DFT results

Task: estimate the DFT-r2SCAN result for ilmenite-type ZnTiO3 (element: O).
Answer: mean O 1s core-level shift due to screening 1.21 eV

Task: estimate the DFT-r2SCAN result for monoclinic Zn4V2O9 (P21) (element: O).
Answer: mean O 1s core-level shift due to screening 1.25 eV

Q: What does DFT-r2SCAN give for orthorhombic YBO3 (Pnma) (element: O)?
A: The mean O 1s core-level shift due to screening is 2.52 eV.

Q: What does DFT-r2SCAN give for yttrium aluminium monoclinic (Y4Al2O9) (element: O)?
A: The mean O 1s core-level shift due to screening is 2.07 eV.